DFT results

Ca2NiO4 [I4/mmm], spins alternating (101) planes by r2SCAN → magnetic moment 0.00 μB per atom